A 2D sheet of V2CdCl6 (space group C2/m, #12) (2 layers) was studied in r2SCAN+rVV10 (remark: not the ground state), where its ionization energy equals 5.36 eV.
a Ta2InSe2S2(100) slab (space group Imm2, #44) (6.8 Å film) was studied in r2SCAN+SOC, where its ionization energy equals 4.46 eV.
Within GAM, a ZnMoF6(11-20) slab (space group R-3, #148) (13.0 Å film) is found to have an ionization energy of 6.02 eV.
Within HISS, a Cs2PdSb2(010) slab (space group Cmcm, #63) (7.5 Å film) is found to have an ionization energy of 2.67 eV.
a Tl5F3Br2(010) slab (space group C2/m, #12) (4.3 Å film) was studied in HSE, where its ionization energy equals 5.76 eV.
Within HISS, the neutral V_Se defect in a sheet of CaMgP2Se6 (30-atom cell) (remark: doubtful) is found to have an ionization energy of 7.21 eV.
Within HSE, an ordered Sc0.8Ga0.2N(010) slab (space group Immm, #71) (4.5 Å film) is found to have an ionization energy of 4.24 eV.
The (110) surface of Na2LiRhH6 (space group Fm-3m) (7.6 Å film) was studied in LDA, where its ionization energy equals 5.61 eV.
Within HSE, a PbSnO3(11-20) slab (space group R-3c, #167) (5.8 Å film) is found to have an ionization energy of 5.88 eV.
Within r2SCAN+rVV10, a zinc blende CdSe(110) slab (4.3 Å film) is found to have an ionization energy of 5.99 eV. As measured, CdSe (phase not stated) has an ionisation energy of 6.62 eV (single crystal, (110) face, 1x1 surface).
a MgCdZn3Te5(010) slab (space group Cm, #8) (6.6 Å film) was studied in HISS+SOC, where its ionization energy equals 5.92 eV.
a CsScCdCl6(11-20) slab (space group P312, #149) (10.0 Å film) was studied in MS-PBEl, where its ionization energy equals 7.44 eV.
a VNbO4(001) slab (space group I41/a, #88) (5.1 Å film) was studied in r2SCAN+D3(BJ)-ATM, where its ionization energy equals 4.90 eV.
Within r²SCAN, the (010) surface of Zn4SSe3 (space group Cm) (9.8 Å film) is found to have an ionization energy of 6.02 eV.
a LaPbSbO6(11-20) slab (space group P312, #149) (10.9 Å film) was studied in HLE16, where its ionization energy equals 8.43 eV.
Within HSE, an ordered AlP0.8Sb0.2(100) slab (space group I-4, #82) (4.4 Å film) is found to have an ionization energy of 5.43 eV.
Within GGA-PBEsol, the (100) surface of ScTe4 (space group P4/mcc) (12.6 Å film) is found to have an ionization energy of 5.05 eV.
an ordered Sn0.5Ge0.5Te(010) slab (space group Cm, #8) (6.4 Å film) was studied in HSE, where its ionization energy equals 4.75 eV.
The (101) surface of tetragonal TlS (space group I4/mcm) (7.7 Å film) was studied in GGA-PBEsol, where its ionization energy equals 4.88 eV.
Within GGA-PBEsol, a TiS(100) slab (space group I41md, #109) (11.2 Å film) is found to have an ionization energy of 4.48 eV.
Within HSE, a MgCdHg3Te5(010) slab (space group Imm2, #44) (6.9 Å film) is found to have an ionization energy of 5.40 eV.
Within HLE16, a Cd4HgSeTe4(010) slab (space group Cm, #8) (6.8 Å film) is found to have an ionization energy of 6.65 eV.
Within HSE, the (001) surface of BiF2Cl (space group Cmcm) (14.3 Å film) is found to have an ionization energy of 8.88 eV.
The (100) surface of K2HgGeSe4 (space group I-42m) (15.9 Å film) was studied in vdW-DF3-opt1, where its ionization energy equals 5.61 eV.
a K2CuIrH6(11-20) slab (space group P-3m1, #164) (8.4 Å film) was studied in HSEsol, where its ionization energy equals 4.38 eV.
a Ca2LaBiO6(11-20) slab (space group R-3, #148) (12.0 Å film) was studied in PBEsol+D3(BJ), where its ionization energy equals 5.36 eV.
a BiPO4(100) slab (space group Cmcm, #63) (3.5 Å film) was studied in r2SCAN+D3(BJ)-ATM, where its ionization energy equals 7.55 eV.
Within GGA-PBEsol, a Ga3AlAs3Sb(11-20) slab (space group R3m, #160) (8.2 Å film) is found to have an ionization energy of 4.93 eV.
Within HSE12, an ordered K0.2Na0.8I(100) slab (space group Immm, #71) (4.6 Å film) is found to have an ionization energy of 6.63 eV.
The (11-20) surface of NaBC (space group P63/mmc) (5.6 Å film) was studied in HSE, where its ionization energy equals 3.16 eV.
Within GGA-PBEsol, an ordered Mg0.5Hg0.5Se(100) slab (space group Pna21, #33) (7.4 Å film) is found to have an ionization energy of 5.85 eV.
Within GGA-PBEsol, the (010) surface of SrSn2Se3 (space group Pmc21) (11.0 Å film) is found to have an ionization energy of 4.41 eV.